Crystal & Space group & System & Functional & Voronoi spin population of the atom [electrons] \\
\hline
diamond cubic elemental silicon & Fd$\bar{3}$m, no. 227 & interstitial chromium paired with a substitutional carbon dopant, charge 0, spin 2, about Cs symmetry, nucleus: Si with 3 Si at 2.31 to 2.36 Å and 1 Cr at 2.39 Å, 2.39 Å from the atom with the most spin & PBEsol on HSE06 geometries & -0.023 \\